Computed values

InCeLaGe₂ in Cmmm, no. 65 by PBEsol → enthalpy of formation -0.7 eV/atom
ordered Cd₀.₂Zn₀.₈S₀.₄Se₀.₆ in Imm2, no. 44 by r2SCAN → enthalpy of formation -0.9 eV/atom
Ir₃Ge in I4/mcm, no. 140 by PET-OMat-S (machine-learned potential) → enthalpy of formation -0.1 eV/atom
NiAu4Cu2 in I4/mmm by HSE06 → enthalpy of formation 0.0 eV/atom
NiRhFeMo in I4̄m2, no. 119 by PET-OMat-S (machine-learned potential) → enthalpy of formation -0.1 eV/atom
Ca₄PoTe₃ in Pm3̄m, no. 221 by GAM → enthalpy of formation -1.2 eV/atom
HfZr3Ti4Mn4Ru4 in P-43m by r2SCAN (remark: doubtful) → enthalpy of formation -0.4 eV/atom
PbGe₃Se₆ in Pm, no. 6 by rev-vdW-DF2 → enthalpy of formation -0.2 eV/atom